Computed values

LaBi₂O₃ (space group P-3m1, trigonal) was studied in r²SCAN+rVV10, where its computed minimum direct energy gap equals 0.95 eV.